| Formula | Space group | Case | Functional | Theoretical band gap [eV] |
|---|---|---|---|---|
| Hg2Y3 | P4/mmm | at p = 6 GPa | r²SCAN+rVV10 | 0.00 |